Computed values

Pt (platinum) (No. 225), (223)-oriented surface, vicinal to (111), no surface reconstruction by r2SCAN+rVV10 on rescaled PBEsol geometries (remark: not checked against measurements) -> work function φ 5.72 eV [measured: Pt (Fm-3m): work function 5.64 eV (polycrystal, photoelectric effect)]
dissociation of adsorbed CH2C(CH2)NCH into adsorbed CH2C(CH2)N and CH on Ni/Si-terminated NiSi(010) (lattice parameters b < a < c) by harmonic transition-state theory on r2SCAN+rVV10//rev-vdW-DF2 (remark: the same calculation in rev-vdW-DF2 missed its lab check on barriers; the saddle has no imaginary mode on a rigid slab) -> log10 of the forward rate coefficient in s⁻¹ at 200 °C 1.8, log10 of the forward rate coefficient in s⁻¹ at 300 °C 3.8, log10 of the forward rate coefficient in s⁻¹ at 400 °C 5.2, log10 kb (s⁻¹ per site, unit coverages) at 300 °C -2.8
Ta2O5 (amorphous), one Kr atom, at one cell's bottleneck, in a ring of 6 Ta and 6 O atoms, centred 1.97 Å from the nearest atom of the undisturbed glass, closest contact Kr to O 2.75 Å by r2SCAN+rVV10 (remark: not checked against measurements; a learned potential made the glass; bonds of the glass change) -> Ea for permeation (highest transition state on the easiest route through the glass vs. the free gas) 2.11 eV, diffusion barrier (highest point on the lowest-barrier path through the glass, relative to the lowest-energy site) 2.01 eV, ZPE correction to the activation energy of permeation 0.02 eV
single H atom on the Ru(0001) surface bearing 2.5 CH3C5H4 per nm², periodic surface cell of 1.59 square nanometres by rev-vdW-DF2 (remark: this method missed its lab check on clean surfaces; the clean surface's cell may differ in width) -> adsorption energy difference from the bare surface (positive if weaker) 0.02 eV
amorphous In-Zn oxide (In:Zn = 5:1), O atom (of a hydroxyl; neighbours In at 2.18 Å (which has 6 O), In at 2.29 Å (6 O), In at 2.56 Å (6 O); H at 0.975 Å; 0.97 Å from the defect) at interstitial H (charge +1; as a hydroxyl; nearest metals Zn at 2.5 Å, In at 2.6 Å, In at 2.7 Å, In at 2.9 Å and In at 3.1 Å) by LAK on r2SCAN geometries (remark: such values missed their lab check; a learned potential made the glass) -> ¹⁷O NMR quadrupolar coupling parameter C_Q -5.99 MHz, electric field gradient asymmetry parameter 0.30
Al3Sc (scandium trialuminide) (No. 221), Cd-on-Sc substitution (CdSc), chemical-potential range limited by precipitation of the pure elements or by vacancies forming spontaneously, without other compounds as competing phases by r2SCAN (remark: not checked against measurements) -> solution energy of Cd under Al-rich conditions, relative to bulk Cd 1.55 eV, solution energy of Cd under Sc-rich conditions, relative to bulk Cd 3.51 eV
gas-phase formation of ReClF5 and BCl2F from ReF6 and BCl3 via ligand exchange by ωB97M-V//ωB97X-D3(BJ) (remark: not checked against measurements; strong spin-orbit coupling is left out) -> doublet-path TS enthalpy at 298 K, elementary step 2 of 2, from separated reactants 49.1 kJ mol⁻¹
amorphous SiO2 with 4.1 OH per nm², band of the symmetric C-H stretch of CH3 bonded to O (the lower in wavenumber of 2 such; one mode per cell) at the reacting site after the step O-H* + O-Hf(OMe)3* → (O)2Hf(OMe)2* + MeOH (earlier: Hf(OMe)4 monomer binds at O-H and loses OMe as MeOH), 1.5 nm² cell by rev-vdW-DF2 (remark: such values missed their lab check in r2SCAN+rVV10; one small patch, and a learned potential made the glass; the product may have lower forms) -> vibrational frequency in the harmonic approximation 2857 cm-1
amorphous Ga-Zn oxide (Ga:Zn = 1:2), Zn atom (bonded to 4 O; 2.47 Å from the defect) at interstitial H (charge -1; as H on metal; nearest metals Zn at 1.6 Å, Zn at 1.7 Å, Zn at 2.3 Å, Zn at 2.5 Å and Ga at 2.9 Å) by LAK on r2SCAN geometries (remark: such values missed their lab check; a learned potential made the glass; usually not the lowest form at this charge) -> nuclear quadrupole coupling constant C_Q of ⁶⁷Zn -14.9 MHz
Si (Fd-3m), cleavage through a sheet of Sb on Si sites in the (100) plane, 1.69 Sb per nm² or 1 per 4 primitive cells of the plane, neutral cell, cut between atomic planes 1.36 Å apart by PBEsol on rescaled r2SCAN geometries (remark: not checked against measurements; may be of another magnetic state) -> change in rigid work of separation per Sb atom relative to the pure crystal -2.54 eV, ideal cleavage strength (rigid separation, estimated at the opening where the r2SCAN stress peaks) 27.6 GPa, relative change in cohesive strength vs. the pure crystal (estimated at the r2SCAN peak-stress separation) -8.2 %
β-phase Si3N4 (0001) surface functionalized with fluorine at 6.0 atoms/nm² and NH at 6.0 groups/nm², etch step (*N)2SiF2 + HF(g) + HF(g) → (*N)SiF3 + *NH + HF(g) (HF breaking the Si-N back bond, with a second HF as the proton's relay; once the site has reacted with 1 HF; the site also has a dative bond to *NH2), lateral cell size: 1.50 nm² by RPBE//r2SCAN+rVV10 (remark: not checked against measurements) -> simultaneous adsorption energy of both reactant molecules (below zero when bound) -0.48 eV
As2Se3 (amorphous), reaction As-Se + HF → As-F + H-Se of one molecule with one As-Se bond, single reaction site picked for a low TS: breaking bond 2.49 Å, first shell of attacked As 3 Se, first shell of leaving Se 2 As, angle at leaving atom 90° by rev-vdW-DF2 on r2SCAN+rVV10 geometries (remark: barely checked against measurements; a learned potential made the glass; probably about 0.2 eV too low, to judge by coupled cluster on molecules) -> transition state energy ETS (referenced to the free gas and pristine glass) 0.45 eV, reaction barrier measured from the molecule's most stable state beside the bond 0.69 eV
4H-silicon carbide, interstitial Co (Co_i), polytype 4H, +1 charge state, 2 unpaired electrons by PBEsol -> Co–Si distance (4th to 6th nearest Si atoms) 2.49 Å, Co–Si stretching force constant for the 4th to 6th nearest Si atoms 2.4 eV/Å²
zinc-blende gallium phosphide (No. 216), O–Cd complex (OP–CdGa), charge 0, atom: P with 3 Ga at 2.32 to 2.35 Å and 1 Cd at 2.50 Å, 2.5 Å from the defect by HSE06 ΔSCF on r2SCAN geometries (remark: such values missed their lab check, which had only other elements; one k-point can split like atoms by about 0.3 eV) -> P 2p core-level shift relative to the perfect crystal -0.40 eV
AlMo3 (No. 223), isolated [111] nanowire with a diameter of 0.42 nm, made, 8 atoms per unit cell, composition Al2Mo6 by PBEsol on rescaled r2SCAN geometries (remark: partly reconstructed from the ideal cut) -> maximum magnetic moment per atomic site 0.49 μB, lowest site magnetic moment (largest moment taken as positive) -0.13 μB, signed sum of atomic magnetic moments in the 8-atom cell 1.28 μB
Si–Br bond cleavage by F⁻ in Si(SiH3)3–Br (a cluster model of halogen-etched silicon) in aqueous solution, explicit solvation by 2 further H2O, 1 mol dm⁻³ etchant, by an associative mechanism by r2SCAN-D4/SMD//B3LYP-D4 (remark: this method missed its lab check; no saddle was found, so a constrained structure stands in for it; in ωB97M-V/SMD it lies below a neighboring minimum, so is no barrier from that side) -> G(TS1) − G(separated reactants) for Si–F formation at 25 °C 24.2 kJ mol⁻¹